[PBE+D3] SnSi5C6 in P3m1, neutral interstitial carbon (C_{i}), 36-atom cell: net spin moment of the cell = 2 μB, largest spin moment on one atom = 0.750 μB
[DFT (PBEsol)] GaAl2Sb3 in Imm2, (010) surface, 13.1 Å film: calculated band gap = 0.52 eV
[PET-OMat-S (machine-learned potential)] MgIn3 in I4/mmm: energy of formation = -0.06 eV per atom
[HSE06@PBE] BaAg2SnSe4 in I222, (010) surface, 11.6 Å film: calculated smallest direct gap = 1.903 eV